Simulation summary

compound & system & method & remark & internuclear distance of the chlorine-hafnium bond [angstrom] & perpendicular height above the outermost heavy atom of the adsorbate-free substrate [angstrom] \\
\hline
pristine bixbyite-type In$_2$O$_3$(111) & Cl atom (in Cl3Hf; bonded to Hf) of reacted HfCl4 (split into Cl3Hf (on In and O) and Cl (on In)), areal coverage of 0.56 per square nanometer & r²SCAN+rVV10 & other products may be lower & 2.32 & 2.7 \\